First-principles data

1. clean (110) surface of NiAl, Pt atom (in a molecule with no bond to the surface; bonded to 8 C) of intact adsorbed Pt(MeCp)Me3, surface coverage 1.08 nm⁻²: r²SCAN ΔSCF on r²SCAN+rVV10 geometries (remark: not checked against measurements; less sure for a transition metal in a compound) initial-state part of the Pt 4f7/2 shift (relative to Pt bonded to 8 C in gaseous Pt(MeCp)Me3, after adding the adsorbate-free surface's work function) 0.70 eV